{"compound": "tetragonal beryllium chromium oxide (BeCr2O7)", "space_group": "P42/m", "method": "r²SCAN+U", "average volume per atom [Å3/atom]": 25}
{"compound": "cubic K2PtBr6", "space_group": "Fm-3m", "method": "hybrid DFT (HSE06)", "calculated smallest direct gap [eV]": 2.01}
{"compound": "hexagonal Sc2Al intermetallic", "space_group": "P63/mmc", "method": "DFT (r2SCAN)", "largest local moment [μB]": 0.32, "Js [T]": 0.14, "abs((N_↑ − N_↓)/(N_↑ + N_↓)) at EF [%]": 53}
{"compound": "triclinic cesium magnesium niobium sulfide (Cs2Mg3Nb2S9)", "space_group": "P1", "method": "DFT (r2SCAN)", "formation enthalpy [eV atom⁻¹]": -1.4}
{"compound": "orthorhombic nickel tin antimonide (Ni6SnSb)", "space_group": "Pmm2", "method": "DFT (r2SCAN)", "bulk modulus K [GPa]": 188}
{"compound": "cubic ordered GaSb0.25As0.75", "space_group": "P-43m", "method": "DFT (PBE)", "net magnetization [Bohr magnetons per atom]": 0.0}
{"compound": "rhombohedral Lu2Fe3Co intermetallic", "space_group": "R-3m", "method": "DFT (PBE)", "net magnetization [Bohr magnetons per atom]": 1.1}
{"compound": "trigonal lithium aluminum oxide (Li4Al6O9)", "space_group": "P3m1", "system": "NSP calculation", "method": "DFT (r2SCAN)", "average volume per atom [Å3/atom]": 9}